First-principles data

According to r2SCAN meta-GGA, Al as a dilute alloying solute in orthorhombic Mo2C (remark: it replaces Mo) has a heat of solution at saturation of 1.06 eV and a change of volume of -1.3 Å³ per solute atom.
At the r2SCAN meta-GGA level, dilute B incorporated on the Ge sublattice in CoMn2Ge [Imm2, No. 44] shows a heat of solution at saturation of 1.58 eV, a change of volume of -7.3 Å³ per solute atom and a solute moment of 0.1 μB.
At the r2SCAN meta-GGA level, Sn as a dilute alloying solute in Al3Ni2La [Cmcm, No. 63] (remark: it replaces Al) shows a heat of solution at saturation of 1.16 eV and a change of volume of 7.3 Å³ per solute atom.
According to r2SCAN+rVV10, Mo as a dilute alloying solute in cubic BiAuCa (remark: it replaces Ca) has a heat of solution at saturation of 2.74 eV, a change of volume of -6.1 Å³ per solute atom and a solute moment of 3.0 μB.
At the r2SCAN meta-GGA level, dilute Sr incorporated on the vanadium sublattice in rock-salt VN shows a heat of solution at saturation of 4.14 eV and a change of volume of 14.1 Å³ per solute atom.
According to r2SCAN meta-GGA, Ca as a dilute alloying solute in Ni13La3B2 [P6/mmm, No. 191] (remark: it replaces La) has a heat of solution at saturation of -0.03 eV and a change of volume of -5.1 Å³ per solute atom.
According to r2SCAN+rVV10, dilute N incorporated on the O sublattice in romarchite (SnO) has a heat of solution at saturation of 0.34 eV and a change of volume of -5.1 Å³ per solute atom.
According to r2SCAN meta-GGA, P as a dilute alloying solute in orthorhombic CoMnGe (remark: it replaces Ge) has a heat of solution at saturation of 0.02 eV and a change of volume of -2.8 Å³ per solute atom.
At the r2SCAN meta-GGA level, Mg as a dilute alloying solute in Pd4Li15 [I-43d, No. 220] (remark: it replaces Li) shows a heat of solution at saturation of 0.09 eV and a change of volume of 4.2 Å³ per solute atom.
At the r2SCAN meta-GGA level, Hf as a dilute alloying solute in FeSi2 [P4/mmm, No. 123] (remark: it replaces Si) shows a heat of solution at saturation of 2.52 eV and a change of volume of 11.6 Å³ per solute atom.
At the r2SCAN meta-GGA level, Mo as a dilute alloying solute in CsCl-type RuSi (remark: it replaces Ru) shows a heat of solution at saturation of 0.41 eV and a change of volume of 1.8 Å³ per solute atom.
According to r2SCAN meta-GGA, Zr as a dilute alloying solute in Al8Mo3 [C2/m, No. 12] (remark: it replaces Mo) has a heat of solution at saturation of 1.12 eV and a change of volume of 8.4 Å³ per solute atom.
At the r2SCAN meta-GGA level, a dilute Sc solute in SrPdIn2 [Cmcm] (remark: it replaces Sr) shows a heat of solution at saturation of 0.63 eV and a change of volume of -14.6 Å³ per solute atom.
At the r2SCAN+rVV10 level, Sc as a dilute alloying solute in delta-Sb2Te (remark: it replaces Sb) shows a heat of solution at saturation of 0.22 eV and a change of volume of -4.5 Å³ per solute atom.
At the r2SCAN meta-GGA level, a dilute Mn solute in ZrRh [Pnma] (remark: it replaces Rh) shows a heat of solution at saturation of 0.66 eV, a change of volume of 2.0 Å³ per solute atom and a solute moment of 3.5 μB.
According to r2SCAN meta-GGA, a dilute B solute on C's site in Dy5Ge3C [P63/mcm] (remark: Another defect let the crystal relax to a form that is 6 meV per atom lower, so the crystal may be unstable, though in a metal so small a gain may come from the sampling of k-points) has a heat of solution at saturation of 0.94 eV and a change of volume of 4.8 Å³ per solute atom.